Simulation summary

trigonal Ti2Ta3Hg2C4 [P-3m1, #164] / r²SCAN / net magnetization 0.0 μB per atom
monoclinic Sc4CO3 [C2/m, #12] / r²SCAN / K0 182 GPa
monoclinic Pt8Ag14F(001) [P2/m, #10] / BEEF-vdW, on RPBE's structures / BEEF-vdW oxygen adsorption energy E_ads 2.30 eV / adsorption energy ΔE_ads of OOH calculated with the BEEF-vdW functional 4.01 eV / BEEF-vdW adsorption energy of O relative to that of OOH -1.71 eV
hexagonal Mo15S19(10-10) [P63/m, #176] / RPBE / DFT (RPBE) adsorption energy for H* 0.16 eV / *OH adsorption energy ΔE from RPBE -0.04 eV / H adsorption energy minus OH adsorption energy (RPBE) 0.20 eV